Computed values

Compound, Symmetry, System, Method, Remark, Result
ScZrW4, "F-43m, cubic", -0.75% (111) biaxial strain, r²SCAN+SOC, -, average DOS within approximately ±0.2 eV of the Fermi level 0.604 states/eV per atom; elastic strain energy 2.389 meV per atom; average in-plane stress (tensile positive) -2.772 GPa
KSrMg4, "F-43m, cubic", -, LDA, doubtful, average DOS within approximately ±0.2 eV of the Fermi level 0.740 states/eV per atom
NbRh2Pt, "P4/mmm, tetragonal", -, AM05, -, average DOS within approximately ±0.2 eV of the Fermi level 0.670 states/eV per atom; avg. Fermi velocity vF 3.713 10⁵ m/s
NiGe2, "Pnnm, orthorhombic", -, WC, -, average DOS within approximately ±0.2 eV of the Fermi level 0.377 states/eV per atom
Ti3S2Se4, P3m1, -, rVV10, -, average DOS within approximately ±0.2 eV of the Fermi level 0.294 states/eV per atom
Heusler ScPd2Sn, Fm-3m, -, PBEsol+SOC, -, average DOS within approximately ±0.2 eV of the Fermi level 0.487 states/eV per atom; avg. Fermi velocity vF 4.883 10⁵ m/s
WRu2Zn, "P4/mmm, tetragonal", -, PBEsol, -, average DOS within approximately ±0.2 eV of the Fermi level 0.524 states/eV per atom; avg. Fermi velocity vF 3.864 10⁵ m/s; GH 93.87 GPa; aggregate Young's modulus Y (VRH) 251.0 GPa; elastic stiffness constant C11 335.2 GPa; elastic stiffness constant C12 255.3 GPa
MgCoB, P4/nmm, -, MS-PBEl, -, average DOS within approximately ±0.2 eV of the Fermi level 0.220 states/eV per atom
TaTiC, P31m, -, r²SCAN+SOC, -, average DOS within approximately ±0.2 eV of the Fermi level 0.656 states/eV per atom
AlB2-type TaB2, -, -1% [11-20] uniaxial strain, r²SCAN, -, average DOS within approximately ±0.2 eV of the Fermi level 0.332 states/eV per atom; avg. Fermi velocity vF 9.013 10⁵ m/s; elastic strain energy 1.510 meV per atom; axial stress under uniaxial loading (tensile positive) -5.681 GPa
HfPt2Se6, P-3m1, at 8 GPa, HSE06+D3(BJ), -, average DOS within approximately ±0.2 eV of the Fermi level 0.100 states/eV per atom
Au6InSn, "Fm-3m, cubic", -, MS2, -, average DOS within approximately ±0.2 eV of the Fermi level 0.308 states/eV per atom
Au2AgZn, P4/mmm, at 6 GPa, SOGGA, -, average DOS within approximately ±0.2 eV of the Fermi level 0.282 states/eV per atom; avg. Fermi velocity vF 9.871 10⁵ m/s
In4NP3, "R3m, rhombohedral", +2% (0001) biaxial strain, r²SCAN+SOC, "doubtful: the average over energy may be far from the value at the Fermi level itself, and can even change the other way", average DOS within approximately ±0.2 eV of the Fermi level 0.039 states/eV per atom
In3Zn2Sn, "P4/mmm, tetragonal", lattice parameters set to Mg3Zn2Sn values, SOGGA, -, average DOS within approximately ±0.2 eV of the Fermi level 0.399 states/eV per atom
AgInSe2, "R-3m, rhombohedral", "+1.5% equibiaxial strain in (11-20), other strain components zero", r²SCAN, -, average DOS within approximately ±0.2 eV of the Fermi level 0.190 states/eV per atom; avg. Fermi velocity vF 3.230 10⁵ m/s; elastic strain energy 4.353 meV per atom; average in-plane stress (tensile positive) 1.961 GPa